O split-off from surface-bound RhO(chd) on Rh(100), leaving Rh(chd)* and O*, chd: 1,3-cyclohexadiene by harmonic transition-state theory on rev-vdW-DF2 (remark: this method missed its lab check on barriers) => log10 of the rate constant of the forward reaction in s⁻¹ at 200 °C 10.8, log10 of the rate constant of the forward reaction in s⁻¹ at 300 °C 11.2, log10 of the rate constant of the forward reaction in s⁻¹ at 400 °C 11.5, log₁₀(k_−1/s⁻¹), reverse step, per site with θ = 1 for each reacting adsorbate, T = 300 °C 10.0